Calculated properties

SCAN+rVV10 predicts that Cu2Ni2AgAuIn4 [Cm] (remark: doubtful: it includes the strain energy of another functional's geometry) has an E_mix (ref. CuNiAgIn2 and CuNiAuIn2, both P3m1) of 1.185 meV per atom.